We ran DFT-PBEsol on Lu at the Zr position (site 1 of 4) in Zr5Te6 (space group P-3m1) (substitution level 1/15) and found that its substitution energy is -0.16 eV.
We ran SOGGA on Os at the Fe position (10-fold site) in Fe6B2Si (space group Immm) (substitution level 1/24) and found that its density of states within about 0.4 eV of the Fermi level is 0.909 states/eV per atom, its spin polarisation near the Fermi level is -30.95 %, its net spin moment of the cell is 40.04 μB and its largest spin moment on one atom is 2.139 μB.
When Sr substituting for Ba in BaAu2O2 (space group Fddd) (1 in 6) is calculated with r²SCAN+SOC, the substitution energy is 0.20 eV.
We ran DFT-r2SCAN on Ag4CuPt (space group C2/m) and found that its formation energy is 0.04 eV/atom.